Simulation summary

According to r2SCAN, substitutional W on an In site with added H near the amorphous HfO₂/amorphous In₃GaZn₂O₈ interface (3.0 Å into the a-In₃GaZn₂O₈ from interface 1) (remark: one site in one model; the passivant doesn't stay bonded at the defect; this method missed its lab check) has a d(O-H), q = +4 of 0.975 Å, a harmonic O-H stretch wavenumber, charge state +4 of 3563 cm-1, an O-H stretching-mode wavenumber including anharmonicity, charge state +4 of 3343 cm-1, a harmonic ν(O-D) at q = +4 of 2594 cm-1 and an anharmonically corrected O-D stretch wavenumber for charge state +4 of 2477 cm-1.
According to r2SCAN, an O vacancy with added 2 H near the interface of amorphous Al2O3 on bixbyite In2O3(001) (1.9 Å into the amorphous Al2O3 from interface 1) (remark: one site in one model; the passivant doesn't stay bonded at the defect; this method missed its lab check) has a d(O-H), q = +4 of 1.005 Å, a harmonic O-H stretch wavenumber, charge state +4 of 2928 cm-1, an O-H stretching-mode wavenumber including anharmonicity, charge state +4 of 2479 cm-1, a harmonic ν(O-D) at q = +4 of 2131 cm-1 and an anharmonically corrected O-D stretch wavenumber for charge state +4 of 1902 cm-1.
At the r2SCAN level, a Ga vacancy with added 3 H near the interface of amorphous SiO2 on amorphous InGaZnO4 (model 2) (2.4 Å into the a-InGaZnO₄ from interface 1) (remark: one site in one model; this method missed its lab check) shows a d(O-H), q = 0 of 0.984 Å, a harmonic O-H stretch wavenumber, charge state 0 of 3392 cm-1, an O-H stretching-mode wavenumber including anharmonicity, charge state 0 of 3122 cm-1, a harmonic ν(O-D) at q = 0 of 2469 cm-1 and an anharmonically corrected O-D stretch wavenumber for charge state 0 of 2328 cm-1.
According to r2SCAN, substitutional Al on an Zn site with added H near the amorphous Al₂O₃/amorphous InGaZn₄O₇ interface (6.7 Å into the a-InGaZn₄O₇ from interface 1) (remark: one site in one model; this method missed its lab check) has a d(O-H), q = +2 of 0.992 Å, a harmonic O-H stretch wavenumber, charge state +2 of 3171 cm-1, an O-H stretching-mode wavenumber including anharmonicity, charge state +2 of 2803 cm-1, a harmonic ν(O-D) at q = +2 of 2308 cm-1 and an anharmonically corrected O-D stretch wavenumber for charge state +2 of 2118 cm-1.
At the r2SCAN level, an O vacancy with added 2 H near the interface of orthorhombic Hf0.5Zr0.5O2(100) on amorphous SiO2 (0.7 Å into the orthorhombic Hf0.5Zr0.5O2 from interface 1) (remark: one site in one model; this method missed its lab check) shows a d(O-H), q = +2 of 0.964 Å, a harmonic O-H stretch wavenumber, charge state +2 of 3778 cm-1, an O-H stretching-mode wavenumber including anharmonicity, charge state +2 of 3604 cm-1, a harmonic ν(O-D) at q = +2 of 2751 cm-1 and an anharmonically corrected O-D stretch wavenumber for charge state +2 of 2658 cm-1.
At the r2SCAN level, a Si dangling bond (backed by three N) with added OH near the interface of Si3N4 on the polar faces of GaN (a-Si₃N₄/GaN(0001̄) N-face, interface 2, 1.0 Å into the a-Si₃N₄) (remark: one site in one model; this method missed its lab check) shows a d(O-H), q = 0 of 0.967 Å, a harmonic O-H stretch wavenumber, charge state 0 of 3653 cm-1, an O-H stretching-mode wavenumber including anharmonicity, charge state 0 of 3425 cm-1, a harmonic ν(O-D) at q = 0 of 2660 cm-1 and an anharmonically corrected O-D stretch wavenumber for charge state 0 of 2539 cm-1.
According to r2SCAN, hydrogen interstitial in a-Ga₂O₃ (charge state q = 0, hydroxyl with r(O–Ga) = 1.89, 2.05 Å and r(H···O) = 2.96 Å to the next O) (remark: a learned potential made the glass) has a d(O–H) of 1.005 Å and a H Bader charge of 0.46 e.
According to r2SCAN, an O vacancy with extra H and F, near the a-HfO₂/a-InGa₃Zn₂O₈ interface (0.2 Å into the a-HfO₂ from interface 1) (remark: one site in one model; this method missed its lab check) has a d(O-H), q = +2 of 0.973 Å, a harmonic O-H stretch wavenumber, charge state +2 of 3615 cm-1, an O-H stretching-mode wavenumber including anharmonicity, charge state +2 of 3419 cm-1, a harmonic ν(O-D) at q = +2 of 2632 cm-1 and an anharmonically corrected O-D stretch wavenumber for charge state +2 of 2528 cm-1.
At the r2SCAN level, substitutional Al on an Ga site with added H near the amorphous Al₂O₃/amorphous InGaZnO₄ interface (0.4 Å into the a-InGaZnO₄ from interface 1) (remark: one site in one model; this method missed its lab check) shows a d(O-H), q = +1 of 0.970 Å, a harmonic O-H stretch wavenumber, charge state +1 of 3657 cm-1, an O-H stretching-mode wavenumber including anharmonicity, charge state +1 of 3451 cm-1, a harmonic ν(O-D) at q = +1 of 2662 cm-1 and an anharmonically corrected O-D stretch wavenumber for charge state +1 of 2553 cm-1.
According to r2SCAN, interstitial H in amorphous Ga-Zn oxide (Ga:Zn = 1:2) (charge 0, as a hydroxyl whose O is bonded to Ga at 1.91 Å, Zn at 1.99 Å, Zn at 2.46 Å, with the next O 2.46 Å from H) (remark: a learned potential made the glass) has a d(O–H) of 0.977 Å and a H Bader charge of 0.57 e.
According to r2SCAN, H_O in a-InGaO (In:Ga = 1:5) (charge: 0, geometry: hydroxyl, O–Ga: 1.92 Å, O–In: 2.13 Å, H to next O: 2.42 Å) (remark: a learned potential made the glass) has a d(O–H) of 0.982 Å and a H Bader charge of 0.53 e.
According to r2SCAN, O vacancy decorated with 2 H atoms near the amorphous HfO₂/amorphous In₂O₃ interface (2.4 Å into the a-In₂O₃ from interface 1) (remark: one site in one model; the passivant doesn't stay bonded at the defect; this method missed its lab check) has a d(O-H), q = +4 of 0.988 Å, a harmonic O-H stretch wavenumber, charge state +4 of 3271 cm-1, an O-H stretching-mode wavenumber including anharmonicity, charge state +4 of 2950 cm-1, a harmonic ν(O-D) at q = +4 of 2381 cm-1 and an anharmonically corrected O-D stretch wavenumber for charge state +4 of 2214 cm-1.
At the r2SCAN level, an As dangling bond (backed by one As, one Ga and one In) with added OH near the interface of Al2O3 on As-terminated In0.5Ga0.5As(001) (0.9 Å beneath the top (001) surface of In₀.₅Ga₀.₅As, As-terminated, in contact with Al₂O₃, interface 1) (remark: one site in one model; the passivant doesn't stay bonded at the defect; the defect moves or rebonds away from this site; this method missed its lab check) shows a d(O-H), q = -1 of 0.964 Å, a harmonic O-H stretch wavenumber, charge state -1 of 3745 cm-1, an O-H stretching-mode wavenumber including anharmonicity, charge state -1 of 3550 cm-1, a harmonic ν(O-D) at q = -1 of 2726 cm-1 and an anharmonically corrected O-D stretch wavenumber for charge state -1 of 2623 cm-1.